Q: What does r2SCAN+rVV10 give for the etch step (*O)2SiF2 + HF(g) + HF(g) → (*O)SiF3 + *OH + HF(g) (HF breaking the Si-O back bond, with a second HF as the proton's relay; once the site has reacted with 1 HF) on a-SiO2 with F at an areal density of 4.1 × 10¹⁴ cm⁻² (at the Si that starts bonded to F at 1.56, F at 1.57, O at 1.60 and O at 1.60 Å, whose 1.60 Å bond breaks, 1.45 nm² cell) (remark: one edge is a state of the slab's back; one patch of a glass that a learned potential made; one site of one small amorphous model; the surface is metastable, as it has a lower form)?
A: The lowest unoccupied level of the slab (after the step, with any gaseous product gone, relative to vacuum) is -2.14 eV.